{"compound": "K2SeO", "space_group": "No. 186", "system": "+1.6% strain applied along the [0001] axis", "method": "PET-OMat-S (machine-learned potential)", "cell volume per atom [Å^3/atom]": 27}